Computed values

compound  space group  system  functional  remark  result  measured
CoGeTe  Pbca, no. 61  (001) facet, film thickness 11.0 Å  HSE06 hybrid DFT  -  computed smallest direct gap 1.025 eV  bulk CoGeTe (orthorhombic, Pbca): band gap = 0.6 eV (approximate)
Al₂Cu₂NbTa  Amm2, no. 38  -  rev-vdW-DF2  -  density of states N(E) averaged over approximately EF ± 0.4 eV 0.730 states/eV per atom  -
AgPd₄  R3̄m, no. 166  (101̄1) facet, film thickness 7.1 Å  r2SCAN meta-GGA  -  work function 4.8 eV  -
AgPd₂Te₄  Fd3̄m, no. 227  Na replacing Ag, 1 out of 8  HSE12s  -  density of states N(E) averaged over approximately EF ± 0.4 eV 0.479 states/eV per atom  -
Hf₂InTe₄  P2/m, no. 10  Nb replacing Hf (site 1 of 2), 1 out of 8  r2SCAN meta-GGA  -  length of lattice vector a 6.891 angstrom; b-axis length 4.008 angstrom; length of lattice vector c 8.600 angstrom; average distance from the dopant site to its 6 nearest neighbors 2.893 angstrom; ΔV/V (per-atom volumes) -0.758 %  -
GeHfTi  I4/mmm, no. 139  (001) facet, film thickness 7.4 Å  r2SCAN meta-GGA  -  work function 3.3 eV  -
AuLa₂Ni₄Sb₃  P4̄m2, no. 115  neutral La vacancy, 30-atom supercell, elemental reference states  r²SCAN+rVV10  doubtful: it includes the strain energy of another functional's geometry  E_form 4.8 eV  -
wurtzite-stannite CdCu₂S₄Si  -  W replacing Cd, 1 out of 4  GGA-PBEsol  -  computed gap between the highest occupied and lowest unoccupied levels 0.055 eV  -
AsMnS₄  C2/m, no. 12  two-dimensional crystal, 1 monolayer  r2SCAN meta-GGA  -  work function 5.7 eV  -
gamma2-Mn5Al8  R3m  Fe substituting for Mn (next to 6 Al and 6 Mn), 1 in 10  HSE06 hybrid DFT  -  density of states N(E) averaged over approximately EF ± 0.4 eV 0.361 states/eV per atom; near-EF spin polarization -20.12 %; total spin moment ms of the cell 34.73 Bohr magnetons; largest on-site spin moment 4.030 Bohr magnetons  -
AlAs₄B₂Ga  Amm2, no. 38  Hg replacing Ga, 1 out of 4  r2SCAN meta-GGA  -  length of lattice vector a 3.635 angstrom; b-axis length 7.302 angstrom; length of lattice vector c 10.99 angstrom; average distance from the dopant site to its 4 nearest neighbors 2.541 angstrom; ΔV/V (per-atom volumes) 0.986 %  -
CSi₅  P2/m, no. 10  neutral C vacancy, supercell of 48 atoms  r2SCAN meta-GGA  doubtful: a label or description may not fit the structure that was computed  mean outward displacement of first-shell atoms from the defect site 0.570 angstrom  -
AgCaGa₄  C2/m, no. 12  -  r²SCAN+SOC  doubtful: it includes the strain energy of another functional's geometry  E_f -0.3 eV atom⁻¹  -
HfTi2VSe8  P2/m  sheet, 2 layers  rVV10  -  work function 5.6 eV  -
Ag₅Pt  P6̄2m, no. 189  -  EAM (force field)  -  bulk modulus B0 121 GPa  -
Ba5Al5Sn  P-6m2  Cd substituting for Sn, 1 in 4  HSE06 hybrid DFT  -  density of states N(E) averaged over approximately EF ± 0.4 eV 0.386 states/eV per atom  -
AuSbSn₂  R3̄m, no. 166  -  HSE06 hybrid DFT  doubtful: it includes the strain energy of another functional's geometry  E_f 0.0 eV atom⁻¹  -
Ag₂Pd  I4/mmm, no. 139  (001) facet, film thickness 5.9 Å  WC  -  density of states N(E) averaged over approximately EF ± 0.2 eV 0.337 states/eV per atom  -
kesterite Cu₂GeTe₄Zn  -  -  WC  doubtful: it includes the strain energy of another functional's geometry  E_f 0.0 eV atom⁻¹  -
1T-vanadium(IV) selenide  -  Sc replacing vanadium, 1 out of 9  rVV10  -  density of states N(E) averaged over approximately EF ± 0.4 eV 0.668 states/eV per atom; near-EF spin polarization 46.64 %; total spin moment ms of the cell 7.404 Bohr magnetons; largest on-site spin moment 1.049 Bohr magnetons  -
Br₄Cl₂PdRb₂  I4/mmm, no. 139  (101) facet, film thickness 11.8 Å  rev-vdW-DF2  -  electron affinity (EA) 5.4 eV  -
La₅Mg₄Sr  P4/mmm, no. 123  -  OFR2  -  density of states N(E) averaged over approximately EF ± 0.4 eV 1.194 states/eV per atom  -
Cs₄GePb₃Sb₄  Cm, no. 8  -  GGA-PBEsol  -  mixing enthalpy with respect to P63mc CsGeSb and P63mc CsPbSb 12.12 meV per atom  -
cubic trizinc dinitride  -  Ga replacing Zn, 1 out of 24  r²SCAN+D3(BJ)  doubtful  energy of substitution 0.3 eV  -
RuTaV₂  F4̄3m, no. 216  neutral vanadium vacancy (next to 4 Ta and 4 V), supercell of 32 atoms  HSE06 hybrid DFT  -  density of states N(E) averaged over approximately EF ± 0.4 eV 0.644 states/eV per atom  -
NbP2  C2/m  (110) surface, 12.0 Å film  HSE06 hybrid DFT  doubtful: it includes the strain energy of another functional's geometry  specific surface energy 1.8 J/m²  -
Pu (plutonium)  Fddd, no. 70  -  v2-sregTM  -  computed electronic band gap 0.0 eV  band gap = 0 eV (γ, orthorhombic, metallic, no gap)
CuNiRhTa  I4̄m2, no. 119  (100) facet, film thickness 7.6 Å  HSE06 hybrid DFT  -  density of states N(E) averaged over approximately EF ± 0.2 eV 0.541 states/eV per atom  -
GeIKO₆  P312, no. 149  neutral I interstitial, supercell of 54 atoms  DFT-LDA  doubtful: the moment doesn't fit the electron count, so bands are partly filled on this k-mesh  total spin moment ms of the cell 0.704 Bohr magnetons; largest on-site spin moment 0.078 Bohr magnetons  -
Ge₆Nb₂Ti  C222, no. 21  (001) facet, film thickness 6.8 Å  GGA-PBEsol  -  computed electronic band gap 0.0 eV  -
BaMg2AgZn  I4mm  -  optB86b-vdW  doubtful: it includes the strain energy of another functional's geometry  E_f -0.2 eV atom⁻¹  -
Cd₆SSe₄Te  C2, no. 5  (100) facet, film thickness 12.9 Å  GGA-PBEsol  -  computed smallest direct gap 1.166 eV  -